Task: estimate the rev-vdW-DF2 result for Hf₂BC (space group Amm2).
Answer: electronic DOS in a window of about ±0.2 eV centered on the Fermi energy 0.311 states/eV per atom and Fermi-surface average of vF 5.304 10⁵ m/s

Task: estimate the DFT-PBEsol result for TiS (space group P-62m).
Answer: electronic DOS in a window of about ±0.2 eV centered on the Fermi energy 0.584 states/eV per atom

Q: What does r²SCAN+D3(BJ)+SOC give for Cu₂HgCd₂S₅ (space group R3m)?
A: The electronic DOS in a window of about ±0.2 eV centered on the Fermi energy is 0.507 states/eV per atom.

Q: What does rev-vdW-DF2 give for RuTi₂ (space group Cmcm)?
A: The electronic DOS in a window of about ±0.2 eV centered on the Fermi energy is 0.808 states/eV per atom.

Q: What does LAK give for PtFeP (space group P4/nmm)?
A: The electronic DOS in a window of about ±0.2 eV centered on the Fermi energy is 0.652 states/eV per atom.

Task: estimate the DFT (LDA) result for LaZrCo2Si2 (space group P-3m1) (-1% biaxial strain in the (0001) plane).
Answer: electronic DOS in a window of about ±0.2 eV centered on the Fermi energy 0.822 states/eV per atom

Q: What does AM05+SOC give for bcc Ta (+2.4% [111] uniaxial strain)?
A: The electronic DOS in a window of about ±0.2 eV centered on the Fermi energy is 1.402 states/eV per atom, the Fermi-surface average of vF is 5.743 10⁵ m/s, the energy relative to the unstrained structure is 5.685 meV atom⁻¹ and the uniaxial stress σ (positive in tension) is 4.523 GPa.

Q: What does hybrid DFT (HSE06) give for ZrTiPt (space group P4/nmm)?
A: The electronic DOS in a window of about ±0.2 eV centered on the Fermi energy is 0.427 states/eV per atom.

Q: What does DFT (r2SCAN) give for Ga₂Sc₆C (space group Fm-3m) (remark: doubtful: the average over energy may be far from the value at the Fermi level itself, and can even change the other way)?
A: The electronic DOS in a window of about ±0.2 eV centered on the Fermi energy is 0.855 states/eV per atom.

Task: estimate the DFT (r2SCAN) result for GaPd₂Al (space group Cmcm).
Answer: electronic DOS in a window of about ±0.2 eV centered on the Fermi energy 0.301 states/eV per atom

Task: estimate the AM05 result for Ag₃Ni₅ (space group Cmmm) (fixed Pd₅Ag₃ cell) (remark: doubtful).
Answer: electronic DOS in a window of about ±0.2 eV centered on the Fermi energy 1.759 states/eV per atom

Task: estimate the hybrid DFT (HSE06) result for In₄NAs₃ (space group P3m1) (under 1.5 GPa pressure).
Answer: electronic DOS in a window of about ±0.2 eV centered on the Fermi energy 0.051 states/eV per atom

Task: estimate the DFT (LDA) result for Zn₃Ti (space group P6₃/mmc).
Answer: electronic DOS in a window of about ±0.2 eV centered on the Fermi energy 0.510 states/eV per atom

Q: What does HSEsol give for ReB2-type RuB2 (space group P63/mmc)?
A: The electronic DOS in a window of about ±0.2 eV centered on the Fermi energy is 0.196 states/eV per atom.

Task: estimate the revTPSS result for KRbAuBr3I (space group Pm).
Answer: electronic DOS in a window of about ±0.2 eV centered on the Fermi energy 0.405 states/eV per atom

Task: estimate the hybrid DFT (HSE06) result for Ga2Si (space group C2/m) (on the lattice of Ga2Al).
Answer: electronic DOS in a window of about ±0.2 eV centered on the Fermi energy 0.358 states/eV per atom and Fermi-surface average of vF 12.91 10⁵ m/s

Task: estimate the DFT (r2SCAN) result for white tin (Sn) (+1% [100] uniaxial strain).
Answer: electronic DOS in a window of about ±0.2 eV centered on the Fermi energy 0.445 states/eV per atom, Fermi-surface average of vF 13.20 10⁵ m/s, energy relative to the unstrained structure 0.428 meV atom⁻¹ and uniaxial stress σ (positive in tension) 0.525 GPa

Task: estimate the r²SCAN-L result for AuNi₄Hf (space group F-43m).
Answer: electronic DOS in a window of about ±0.2 eV centered on the Fermi energy 0.640 states/eV per atom

Task: estimate the HISS result for Ti₄O₅ (space group I4/m).
Answer: electronic DOS in a window of about ±0.2 eV centered on the Fermi energy 0.155 states/eV per atom

Task: estimate the HSEsol result for AlAuLiCa (space group Cmc2₁) (fixed CaMgAuAl cell).
Answer: electronic DOS in a window of about ±0.2 eV centered on the Fermi energy 0.378 states/eV per atom

Q: What does rVV10 give for Pt3TeS5 (space group Cm) (-1.5% uniaxial strain along [010])?
A: The electronic DOS in a window of about ±0.2 eV centered on the Fermi energy is 0.112 states/eV per atom, the energy relative to the unstrained structure is 1.852 meV atom⁻¹ and the uniaxial stress σ (positive in tension) is -1.904 GPa.

Q: What does SG4 give for TiHf₂Se₄Te₂ (space group P3m1)?
A: The electronic DOS in a window of about ±0.2 eV centered on the Fermi energy is 0.264 states/eV per atom.

Task: estimate the hybrid DFT (HSE06) result for MoTiCN (space group Pmm2).
Answer: electronic DOS in a window of about ±0.2 eV centered on the Fermi energy 0.424 states/eV per atom and Fermi-surface average of vF 3.266 10⁵ m/s

Task: estimate the hybrid DFT (HSE06) result for Zr₃TaCN₃ (space group Pmm2) (fixed HfZr₃CN₃ cell) (remark: doubtful: the k-mesh, or the interpolation on it, may be too coarse).
Answer: electronic DOS in a window of about ±0.2 eV centered on the Fermi energy 0.256 states/eV per atom